Simulation summary

| compound | symmetry | case | theory | remark | result |
|---|---|---|---|---|---|
| Mn2CoMg | F-43m | - | SOGGA | not the ground state | E_form 0.40 eV/atom |
| cadmium mercury telluride (CdHg2Te3) | Cmc2_1 | - | r²SCANh | - | computed Eg 0.55 eV |
| calcium tin telluride (CaSn2Te3) | P-3m1 | -2% biaxial strain in the (0001) plane | LDA | - | harmonic mean of the directional hole effective masses 0.092 m_e; strain energy per atom 5.292 meV per atom; mean in-plane normal stress in the tension-positive convention -1.396 GPa |
| Hf5WZn2 intermetallic | I4/mmm | - | LDA | doubtful: it relaxed to a cell whose proportions differ from the given one's by over 8% | computed Eg 0.00 eV |